r2SCAN+rVV10 predicts that tetragonal MgHf3S6 (I4_1/amd, No. 141) has a magnetization M of 0.0 μ_B/atom.

r2SCAN with the gap of HSE06, with independent particles predicts that cubic ZrRhSb (F-43m, No. 216) has an imaginary part of the film's refractive index at 365 nm of 3.32 and a film n at 365 nm of 4.14.

strained cells' levels (r2SCAN, without spin-orbit coupling) predicts that Fe2ZnGa4Ge (Pnnm) (temperature: 600, bands: hse06, carriers: holes, doping: 19) has a deformation potential constant for holes of 1.1 eV.

r2SCAN+rVV10 predicts that trigonal MgPdO3 (P-31c, No. 163) has an incompressibility of 168 GPa.

DFT (r2SCAN) predicts that monoclinic Na4Li2GeSbS2 (Pm, No. 6) has a spectral width of the transparent region above the lowest plasmon frequency of 0.54 eV, a hyperbolic bandwidth of 0.13 eV, a chroma of 10, a L* value of 54, an a* (+ red, − green) of -3 and a b* component in CIE L*a*b* color space of -10.

r2SCAN+U with the gap of HSE06, with independent particles gives cubic Pb2MgMoO6 (Fm-3m, No. 225) an imaginary part of the film's refractive index at 248 nm of 1.68 and a film n at 248 nm of 1.89.

r2SCAN+rVV10 predicts that monoclinic K4CuIn5Se10 (Cc, No. 9) has a formation energy from the elements of -1.0 eV/atom.

DFT (r2SCAN) gives Mg8Cu8GaSn7 (F-43m) a spectral width of the transparent region above the lowest plasmon frequency of 0.00 eV, a hyperbolic bandwidth of 0.00 eV, a chroma of 52, a L* value of 59, an a* (+ red, − green) of 47 and a b* component in CIE L*a*b* color space of -23.

DFT (r2SCAN) gives tetragonal MnFe3Ni4 (I4/mmm, No. 139) a mass density of 8.28 g/cm3, an energy relative to competing phases of 46 meV per atom, a cohesive energy of the solid of 4.57 eV/atom and a DOS at the Fermi level of 0.64 per eV per atom.

hybrid DFT (HSE06) gives monoclinic Cs2HgZnP2 (C2/m, No. 12) a theoretical smallest valence-to-conduction band separation at the same k-point of 1.65 eV, a theoretical energy gap including spin-orbit interaction of 1.20 eV, a mass density of 4.38 g/cm3 and an energy relative to competing phases of 73 meV per atom.

hybrid DFT (HSE06) predicts that monoclinic Na2BiNbO6 (P2_1/c, No. 14) has an energy relative to competing phases of 47 meV per atom.

DFT (r2SCAN) predicts that the tetragonal Mn3Co4Ge (1 1 0) surface (I4/mmm, No. 139) has a surface formation energy of 2.2 J m-2.

DFT (r2SCAN) predicts that Ag2Mg4ScAlS8 (Cmmm) has a mass density of 3.69 g/cm3, an energy relative to competing phases of 50 meV per atom and a cohesive energy of the solid of 4.11 eV/atom.

r2SCAN+rVV10 predicts that the orthorhombic SiTeS (1 0 0) surface (I2_12_12_1, No. 24) has a surface formation energy of 0.6 J m-2.

rev-vdW-DF2 predicts that rhombohedral InSiSe3 (R-3, No. 148) has a mass density of 5.02 g/cm3 and an energy relative to competing phases of -48 meV per atom.

DFT (r2SCAN) gives rhombohedral YGeTe3 (R-3, No. 148) a theoretical smallest valence-to-conduction band separation at the same k-point of 1.37 eV.